With HSE06, we obtain for a nearest-neighbor F_i–Mg_Si pair in 4H-silicon carbide (4H polytype, charge 0, spin 1/2, on the quasi-cubic site of Si, about Cs symmetry, nucleus: Si with 4 C at 1.85 to 1.90 Å, 1.85 Å from the atom with the most spin, mean of 2 alike) (remark: the isotropic part lacks core polarization) a ²⁹Si principal hyperfine coupling constant (smallest in magnitude) of 27.7 MHz, a ²⁹Si A-tensor principal component of second-largest magnitude of 28.8 MHz and a ²⁹Si HF tensor principal value Aii (largest in magnitude) of 29.5 MHz. With HSE06, we obtain for a nearest-neighbor Cr_i–Zn_Si pair in diamond cubic silicon (charge 0, spin 2, about Cs symmetry, nucleus: Si with 4 Si at 2.33 to 2.36 Å, 4.88 Å from the atom with the most spin) (remark: the isotropic part lacks core polarization) a ²⁹Si principal hyperfine coupling constant (smallest in magnitude) of -8.52 MHz, a ²⁹Si A-tensor principal component of second-largest magnitude of -8.54 MHz and a ²⁹Si HF tensor principal value Aii (largest in magnitude) of -10.8 MHz.